Task: estimate the PBEsol result for tetragonal Hf₀.₅Zr₀.₅O₂ (P42/nmc) (clamped to the polar phase's (101) plane at +1% biaxial strain, in its own lowest orientation, one quasi-random Hf16Zr16O64 cell) (remark: the same calculation in r2SCAN+rVV10 missed its lab check).
Answer: mean strain-clamped static permittivity, electronic plus ionic 65.3, out-of-plane static permittivity at fixed strain, fourfold axis about 45° from the film normal 51.6, smallest principal static relative permittivity, strain-clamped 18.6, intermediate principal low-frequency dielectric constant at constant strain, ionic plus electronic 84.0 and highest principal static k value at fixed strain 93.3

Q: What does scalar-relativistic r2SCAN give for a free pair of neutral tin and xenon atoms (lowest electronic state found, head-on collision, by centre-of-mass energy) (remark: not checked against measurements)?
A: The closest-approach distance at 1000 eV is 0.743 Å and the closest-approach distance at 3000 eV is 0.533 Å.

Q: What does r2SCAN-D4//ωB97X-D3(BJ) give for the reaction GeCl₂(thf)(g) + e⁻ → GeCl(thf)(g) + Cl⁻(g) (thf: tetrahydrofuran) (remark: not checked against measurements)?
A: The thermochemical reaction threshold ΔE(0 K) is 0.60 eV.

Q: What does rev-vdW-DF2 give for the reaction SiHN(CH3)2* → SiN(CH3)2* + H* on Ru/Si-terminated CsCl-type RuSi(110)?
A: The TS Si···H distance (bond cleavage) is 3.39 Å, the transition-state imaginary-mode wavenumber with immobile slab atoms, sign dropped is 486 cm^-1, the Bader charge on the adsorbate in the transition state (net) is 0.45 e and the ZPVE correction to the forward barrier height is -0.10 eV.